calcium platinum tin germanide (Ca3PtSn3Ge2) in P-62m was studied in r2SCAN, where its elastic constant C11 equals 79.7 GPa, its elastic constant C12 equals 70.5 GPa, its elastic constant C13 equals 33.3 GPa, its elastic constant C33 equals 128 GPa and its elastic constant C44 equals 30.6 GPa.

indium antimonate in P21/c was studied in r2SCAN, where its elastic constant C11 equals 272 GPa, its elastic constant C12 equals 149 GPa, its elastic constant C13 equals 141 GPa, its elastic constant C22 equals 239 GPa, its elastic constant C23 equals 152 GPa and its elastic constant C33 equals 357 GPa.

CuPd2O5 in C2/c was studied in r2SCAN, where its elastic constant C46 equals -17.3 GPa.

Within r2SCAN, holmium osmium boride (HoOsB2) in Pnma is found to have an elastic constant C44 of 177 GPa, an elastic constant C55 of 155 GPa and an elastic constant C66 of 108 GPa.

vanadium dioxide in C2/c was studied in r²SCAN+U, where its elastic constant C46 equals 4.9 GPa.

niobium molybdenum oxide (Nb2MoO6) in P2/c was studied in r²SCAN+U, where its elastic constant C44 equals 86.7 GPa, its elastic constant C55 equals 109 GPa, its elastic constant C66 equals 107 GPa, its elastic constant C15 equals 1.3 GPa, its elastic constant C25 equals -18.8 GPa and its elastic constant C35 equals 17.0 GPa.

Within r2SCAN, LaY3Co intermetallic in C2/m is found to have an elastic constant C11 of 63.3 GPa, an elastic constant C12 of 39.4 GPa, an elastic constant C13 of 28.1 GPa, an elastic constant C22 of 65.8 GPa, an elastic constant C23 of 25.3 GPa and an elastic constant C33 of 71.2 GPa.

Cr(SO4)F in P-1 was studied in r²SCAN+U, where its elastic constant C24 equals 3.7 GPa, its elastic constant C25 equals -13.7 GPa, its elastic constant C26 equals -1.8 GPa, its elastic constant C34 equals -16.4 GPa, its elastic constant C35 equals 1.9 GPa and its elastic constant C36 equals -11.2 GPa.

Ca(H2SO4)2(HSO4)2 in P-1 was studied in r²SCAN+rVV10, where its elastic constant C24 equals 6.3 GPa, its elastic constant C25 equals 6.5 GPa, its elastic constant C26 equals 1.6 GPa, its elastic constant C34 equals 2.4 GPa, its elastic constant C35 equals -3.2 GPa and its elastic constant C36 equals 4.2 GPa.

Ag2Au3In intermetallic in Cmmm was studied in r2SCAN, where its elastic constant C44 equals 32.6 GPa, its elastic constant C55 equals 37.1 GPa and its elastic constant C66 equals 8.7 GPa.

Hg2Te2O7 in C2/c was studied in r2SCAN, where its elastic constant C46 equals 3.6 GPa.

C2H7BaO8P in P21/c was studied in r²SCAN+rVV10, where its elastic constant C44 equals 25.8 GPa, its elastic constant C55 equals 19.5 GPa, its elastic constant C66 equals 19.2 GPa, its elastic constant C15 equals -5.2 GPa, its elastic constant C25 equals -2.6 GPa and its elastic constant C35 equals 0.0 GPa.

Within r2SCAN, zirconium titanium palladium arsenide (ZrTi2Pd4As4) in Pm is found to have an elastic constant C44 of 56.5 GPa, an elastic constant C55 of 54.1 GPa, an elastic constant C66 of 67.5 GPa, an elastic constant C15 of 3.1 GPa, an elastic constant C25 of -1.6 GPa and an elastic constant C35 of 5.7 GPa.

Within r2SCAN, YZnAl intermetallic in Pnma is found to have an elastic constant C11 of 122 GPa, an elastic constant C12 of 38.6 GPa, an elastic constant C13 of 47.3 GPa, an elastic constant C22 of 158 GPa, an elastic constant C23 of 45.0 GPa and an elastic constant C33 of 142 GPa.

Within r²SCAN+U, lanthanum cobalt fluoride (LaCoF5) in C2/c is found to have an elastic constant C46 of -10.2 GPa.

Within r²SCAN+U, MgCrV(PO4)2F2 in P-1 is found to have an elastic constant C44 of 70.0 GPa, an elastic constant C55 of 78.7 GPa, an elastic constant C66 of 40.1 GPa, an elastic constant C14 of -3.2 GPa, an elastic constant C15 of -37.2 GPa and an elastic constant C16 of -6.5 GPa.

Mo12NiSi3 in Pmmm was studied in r2SCAN, where its elastic constant C11 equals 504 GPa, its elastic constant C12 equals 146 GPa, its elastic constant C13 equals 148 GPa, its elastic constant C22 equals 506 GPa, its elastic constant C23 equals 145 GPa and its elastic constant C33 equals 502 GPa.

Within r2SCAN, Zr3Nb2Ga3 intermetallic in P63/mcm is found to have an elastic constant C11 of 254 GPa, an elastic constant C12 of 97.0 GPa, an elastic constant C13 of 71.8 GPa, an elastic constant C33 of 242 GPa and an elastic constant C44 of 78.4 GPa.

Ni3Sn4 intermetallic in C2/m was studied in r2SCAN, where its elastic constant C11 equals 201 GPa, its elastic constant C12 equals 71.5 GPa, its elastic constant C13 equals 70.6 GPa, its elastic constant C22 equals 175 GPa, its elastic constant C23 equals 87.8 GPa and its elastic constant C33 equals 186 GPa.

Within r2SCAN, strontium nickel germanide (Sr2NiGe3) in Pmm2 is found to have an elastic constant C44 of 30.2 GPa, an elastic constant C55 of 46.4 GPa and an elastic constant C66 of 35.0 GPa.

TaCuZn2 intermetallic in P4/mmm was studied in r2SCAN, where its elastic constant C11 equals 259 GPa, its elastic constant C12 equals 92.7 GPa, its elastic constant C13 equals 126 GPa, its elastic constant C33 equals 180 GPa, its elastic constant C44 equals 116 GPa and its elastic constant C66 equals 48.4 GPa.

Rh4PtAl5 in P4/mmm was studied in r2SCAN, where its elastic constant C11 equals 249 GPa, its elastic constant C12 equals 225 GPa, its elastic constant C13 equals 171 GPa, its elastic constant C33 equals 294 GPa, its elastic constant C44 equals 114 GPa and its elastic constant C66 equals 118 GPa.

Sr3In(BO3)3 in R-3 was studied in r2SCAN, where its elastic constant C11 equals 136 GPa, its elastic constant C12 equals 51.8 GPa, its elastic constant C13 equals 60.9 GPa, its elastic constant C33 equals 201 GPa, its elastic constant C44 equals 49.5 GPa and its elastic constant C14 equals -2.1 GPa.

Ca8AuZn2 in C2/m was studied in r2SCAN, where its elastic constant C11 equals 36.3 GPa, its elastic constant C12 equals 17.5 GPa, its elastic constant C13 equals 18.9 GPa, its elastic constant C22 equals 43.3 GPa, its elastic constant C23 equals 19.9 GPa and its elastic constant C33 equals 42.3 GPa.